Calculations on Ta₂TiIr [Fm3̄m, No. 225] with PBEsol yield a ΔE_f of -0.37 eV/atom.
Calculations on CuHg₂BS₄ [I4̄, No. 82] with r2SCAN yield a unit-cell edge length a of 5.495 angstrom, a lattice parameter c of 10.19 angstrom, a D_calc of 6.519 g cm⁻³, a ⟨d_NN⟩ of 2.146 angstrom, a shortest S–X distance (X in the first shell) of 1.943 angstrom and a longest S bond length in the first coordination shell of 1.943 angstrom.
With r2SCAN+rVV10, we obtain for Mg₂Co₃Ga [R3̄m, No. 166] ((0001)-plane biaxial strain: -2%) a density of states within about 0.2 eV of the Fermi energy of 0.326 states/eV per atom, a near-E_F spin polarization of -25.85 %, a maximum local spin moment of 1.589 μ_B, a strain energy per atom of 10.90 meV atom⁻¹ and a half-trace of the in-plane stress tensor (compression negative) of -6.488 GPa.
With r2SCAN, we obtain for RbMg4P2Bi [R-3m] a V/N of 27.0 Å^3/atom.
Calculations on RbOsF₆ [R3̄m, No. 166] with HSE06+SOC yield a maximum local spin moment of 2.230 μ_B and a magnitude of the largest atomic orbital magnetic moment of 0.145 μ_B.
With HSE06, we obtain for Mg₄HgSSe₄ [R3m, No. 160] a minimum optical phonon frequency ω_min at the Γ point (imaginary modes negative) of 25.05 cm-1.
Calculations on SrPbO₂ [Pmc2₁, No. 26] with r2SCAN (remark: doubtful: it includes the strain energy of another functional's geometry) yield an enthalpy of mixing ΔH_mix from the Pbcm end members PbO and SrO of 24.03 meV atom⁻¹.
Calculations on TiPtS₃Se [P3m1, No. 156] with SCAN (remark: doubtful: the gap is so narrow that the bands may be crossed or inverted) yield a theoretical lowest direct bandgap of 0.248 eV.